DFT results

crystal	symmetry	system	method	remark	result
CH3CO + O → CH2CO + OH reaction with all species adsorbed on Co(0001)	-	-	r²SCAN+rVV10//rev-vdW-DF2	the same calculation in rev-vdW-DF2 missed its lab check	transition-state energy relative to the separately adsorbed reactants 1.00 eV
the Mo adatom on Al-terminated C2/m Al8Mo3(201)	-	top atoms shifted to the lowest form found in the cut's own cell, cell with β = 101°	PBEsol	the same calculation in r2SCAN missed its lab check on pure metals' adatoms; a lower form of the defect may exist; may not be converged with the cell's size; this form of the face wouldn't be stable in equilibrium	migration barrier parallel to [0-10] 1.00 eV; total activation energy of diffusion (E_form + E_mig) in the [0-10] direction, stoichiometric crystal at 300 °C 1.90 eV
CaSi	Cmcm	0.2 at.% excess Ca	r²SCAN + transition-state theory with r²SCAN vibrations	this method missed its lab check on diffusion in compounds; a lower path may exist; uses lower magnetic states in which it wasn't relaxed	diffusion activation energy Q of Ca along [010] for net transport, not tracer diffusion, at 300 °C 2.62 eV; log₁₀ of the b-axis Ca diffusivity for net mass transport (not the tracer diffusivity) in cm²/s at 100 °C -41.4; log₁₀ of the b-axis Ca diffusivity for net mass transport (not the tracer diffusivity) in cm²/s at 300 °C -28.2; log₁₀ of the b-axis Ca diffusivity for net mass transport (not the tracer diffusivity) in cm²/s at 400 °C -24.9; D_0 of Ca for net transport (not tracer), ∥ b 6e-06 cm²/s; activation volume ΔV* of the net-transport diffusion coefficient of Ca along b (not the tracer coefficient) 0.41 atomic volumes
a-InGaZnO4 (cooling rate 270 K/ps)	-	O atom (bonded to 1 In, 1 Ga and 1 Zn at 1.84 to 2.10 Å), defect-free, melt-quenched sample 3	LAK on r²SCAN geometries	such values missed their lab check; a learned potential made the glass; the sign means little, as η is near 1	C_Q (e²qQ/h) of ¹⁷O -3.84 MHz
gaseous Pb(OH)	-	name: hydroxolead	CCSD(T)//ωB97X-D3(BJ)	not checked against measurements	first vertical ionization energy 7.06 eV; adiabatic IP 6.98 eV; EA_v 0.67 eV; electron affinity E(optimized neutral) − E(optimized anion) 0.79 eV; vertical detachment energy of the anion 0.83 eV
clean TiN(100) surface	-	reaction BuNH2 → C4H10N* + H* (by C-H scission, on the surface's metal atoms; BuNH2 = butylamine), 1.16 nm² supercell, gas pressure 10 Pa	transition-state theory on optB88-vdW//r²SCAN+rVV10	r2SCAN+rVV10 missed its lab check on sticking probabilities; assumes that the H is carried off	common logarithm of the net per-site reaction rate in s⁻¹ at 150 °C, competition from other reactions ignored -7.0; common logarithm of the net per-site reaction rate in s⁻¹ at 250 °C, competition from other reactions ignored -5.1; common logarithm of the net per-site reaction rate in s⁻¹ at 350 °C, competition from other reactions ignored -4.5; common logarithm of the net per-site reaction rate in s⁻¹ at 450 °C, competition from other reactions ignored -4.0
an O vacancy in amorphous In-Ga-Zn oxide (In:Ga:Zn = 1:1:2)	-	mean over 4 sites with 2 In + 2 Zn around the O site, Fermi level at the conduction band minimum, against ½O2	HSE06	a learned potential made the glass; not checked against measurements; some of its traps are shallow in r2SCAN, and may ionise in a larger cell	formation energy of the defect in the 0 charge state 3.22 eV
Ge(100) slab with Br surface coverage of 7.8 atoms per square nanometre, built from the bare p(2×2) surface with buckled dimers	-	removal of one surface atom as GeBr2(g), 1.28 nm² surface cell	rev-vdW-DF2//r²SCAN+rVV10	not checked against measurements; a rebuilt layer, which a real surface needn't reach; an upper bound	E_rem, lowest value among the sites found, any ligands sourced from the surface 0.52 eV
gas-phase reaction SiCl(CH3)3 + Si(NH2)(OSiH3)3 → Si(CH3)3(NHSi(OSiH3)3) + HCl	-	second reactant: a molecular model of an amino group on oxide; surface modeled: silicon oxynitride	transition-state theory with Eckart tunneling on ωB97M-V//ωB97X-D3(BJ)	not checked against measurements	base-10 logarithm of the high-pressure-limit probability of reaction per collision at 100 °C -19.2; base-10 logarithm of the high-pressure-limit probability of reaction per collision at 200 °C -16.9; base-10 logarithm of the high-pressure-limit probability of reaction per collision at 300 °C -15.4; base-10 logarithm of the high-pressure-limit probability of reaction per collision at 400 °C -14.3
Te(SiMe3)2 adsorbed on α-cristobalite SiO2(101) with 4.9 single silanols per nm²	-	molecular adsorption, coverage 0.61 nm⁻²	r²SCAN+rVV10	-	d_min(Te_ads···H_surf), nonbonded 2.65 Å; largest Si-Te bond length change, adsorbed minus free molecule 0.019 Å
Cu(100) with 3.9 F per nm² on its terrace	-	etch step *CuF + *F → CuF2(g) (the Cu is an adatom, and takes F from the terrace), 1.01 nm² cell	r²SCAN+rVV10	not checked against measurements; the open-shell product is less sure	ΔE_rxn including desorption of the products 3.24 eV; desorption energy of the product molecule 3.42 eV
P21/c Hf0.5Zr0.5O2 with 6.25% of the cations replaced by Si	-	epitaxial constraint: polar phase (001), biaxial strain -3%, orientation of lowest energy for this phase, 1 SQS, Hf15Zr15Si2O64	r²SCAN+rVV10	the monoclinic phase is strongly distorted	mean Si charge state from Bader partitioning, positive for electron loss 3.31 e; mean Hf charge state from Bader partitioning, positive for electron loss 2.72 e; mean Zr charge state from Bader partitioning, positive for electron loss 2.68 e; mean O charge state from Bader partitioning, positive for electron loss -1.37 e
elementary step Ni(CH2CHCH2)2* + * → Ni(CH2CHCH2)(CH2CHCH)* + H* on NiSi2(111) with Si termination	-	-	rev-vdW-DF2	-	length of the breaking C-H bond in the transition state 1.62 Å; modulus of the imaginary harmonic frequency of the transition structure on a rigid slab 1151 cm-1; total net Bader charge of the adsorbed species in the TS geometry -1.95 e; ZPE difference between transition state and initial state -0.20 eV
near-interfacial (V_O + NH) defect in a-SiO2/a-InGaZnO4 heterostructure model 2	-	depth in a-InGaZnO4 = 1.3 Å, relative to interface 2	r2SCAN	one site in one model; a lower structure may be missing; includes a wider rearrangement of the stack; its depth differs with its charge; not checked against measurements	NH-radical binding energy (bound if >0), q = +2 before and after binding 1.63 eV
monoclinic hafnium(IV) oxide	P21/c	molybdenum atom occupying a hafnium lattice site, charge -1, spin 3/2, about C1 symmetry, nucleus: O with 2 Hf at 2.02 to 2.10 Å and 1 Mo at 2.11 Å, 2.11 Å from the atom with the most spin	HSE06	-	site-projected net spin of p character (PAW sphere) 0.014 electrons
N vacancy near the interface of Si3N4 on polar Al0.25Ga0.75N surfaces	-	5.3 Å deep in a-Si3N4 on N-face Al0.25Ga0.75N (000-1), interface 2, 3 Si neighbours	r2SCAN	one site in one model; a metastable level in HSE06; includes a wider rearrangement of the stack; not converged with the cell's size; the same calculation in HSE06 missed its lab check	+3/+2 trap level above the Al0.25Ga0.75N valence band edge 1.49 eV